Calculated properties

## (40-3)-oriented Mo13O33 surface in #5
r2SCAN meta-GGA results
surface energy: 0.74 J m⁻²

## GdCa2O3 in #164
r²SCAN+rVV10 results
net magnetization: 0.00 μ_B/atom

## ZrSn2O6 in Pbcn
r2SCAN meta-GGA results
stabilisation energy of the self-trapped hole relative to the delocalised hole: 0.694 eV
single-particle level of the hole polaron measured from the VBM: 1.92 eV

## tetragonal perovskite HfSrO3
HSE06 hybrid DFT results
formation enthalpy: -3.45 eV/atom
observed: HfSrO3 (monoclinic): formation enthalpy -1783.6 kJ/mol (298 K)